Simulation summary

- MoNi5Si6 (P4mm): HSE12s+SOC volume 11.7 Å³/atom
- orthorhombic ordered MgSe0.5S0.5 (Pmc21): G0W0+BSE reflectance at 589 nm 14.61 %, refractive index at 589 nm 2.238